Computed values

| crystal | space group | case | method | remark | result |
|---|---|---|---|---|---|
| α-Al<sub>2</sub>O<sub>3</sub> | - | F<sub>O</sub>-Hf<sub>Al</sub> associate, charge 0, atom: Hf with 5 O at 2.05 to 2.13 Å, 1 F at 2.17 Å and 1 Al at 2.62 Å, part of the defect | PBEsol ΔSCF on r²SCAN geometries | such values missed their lab check, which had only other elements; the frozen core may make Hf's shifts 10 to 20% too large | core-level Hf 4f binding-energy shift (relative to Hf on Al's site at charge +1) -2.26 eV |
| monoclinic HfO2(001) on amorphous SiO2 | - | Hf atom (bonded to 7 O at 2.06 to 2.25 Å; 2.7 Å from the defect's centre; 4.1 Å into the monoclinic HfO2 from the interface) at interstitial H (charge +1; 5.6 Å into the monoclinic HfO2 from the interface) in a stack | r²SCAN ΔSCF on HSE06 geometries | atoms' shifts narrowly missed their lab check; one small model of the interface; the frozen core made Hf's shifts 21% too large in test molecules | core-level Hf 4f binding-energy shift (relative to the same atom without the defect) 0.40 eV |
| Hf<sub>0.5</sub>Zr<sub>0.5</sub>O<sub>2</sub> (orthorhombic, (100) orientation) on SiO<sub>2</sub> (amorphous) | - | Hf atom (bonded to 7 O at 1.98 to 2.68 Å and 1 H at 2.04 Å; bonded to the added H; 0.8 Å into the orthorhombic Hf0.5Zr0.5O2 from the interface) at an O vacancy with added H (charge +1; 0.8 Å into the orthorhombic Hf0.5Zr0.5O2 from the interface) in a stack | r²SCAN ΔSCF on HSE06 geometries | atoms' shifts narrowly missed their lab check; one small model of the interface; the alloy is an ordered stand-in; the frozen core made Hf's shifts 21% too large in test molecules | core-level Hf 4f binding-energy shift (relative to the mean line inside the orthorhombic Hf0.5Zr0.5O2 without the defect) 0.67 eV |
| ordered Hf<sub>0.5</sub>Zr<sub>0.5</sub>O<sub>2</sub> | Pc | Ga<sub>Hf</sub>-V<sub>O</sub> associate, polar orthorhombic phase, Hf and Zr in alternate (001) planes, charge -3, on the O site with 2 Hf at 2.04 to 2.14 Å and 1 Zr at 2.17 Å, atom: Hf with 6 O at 2.06 to 2.40 Å and 1 Ga at 2.81 Å, 2.1 Å from the defect | HSE06 ΔSCF on r²SCAN geometries | such values missed their lab check, which had only other elements; the frozen core may make Hf's shifts 10 to 20% too large | core-level Hf 4f binding-energy shift (relative to the perfect crystal) -1.55 eV |